First-principles data

Crystal & Symmetry & System & Functional & DFT (RPBE) adsorption energy for H* [eV] & DFT (RPBE) adsorption energy for S* [eV] & RPBE adsorption energy of H relative to that of S [eV] \\
\hline
(10$\bar{1}$0)-oriented Ni$_{3}$Sn surface & #194 & slab: large & RPBE & -0.42 & -1.30 & 0.88 \\